## YAgO (yttrium silver oxide) (space group P4/nmm, #129)
r²SCAN results
ΔH_f: -2.19 eV atom⁻¹

## CaCr3O(PO4)3 (space group P21/m, #11)
r2SCAN+U results
K_0: 112 GPa

## SrGa2Te4 (space group I422)
r2SCAN+rVV10 shifted to the HSE06 gap results
long-wavelength refractive index: 2.88
ε_∞: 8.28
index of refraction at 589 nm: 3.40
birefringence Δn at long wavelengths: 0.330
birefringence (λ = 589 nm): 0.426
threshold energy for direct absorption of 1 per micrometer: 2.22 eV

## MgPd6In (space group I4mm)
r²SCAN results
nearest-neighbour Mg–Pd distance: 2.76 angstrom
shortest Pd–Pd bond length: 2.76 angstrom
nearest-neighbour Pd–In distance: 2.80 angstrom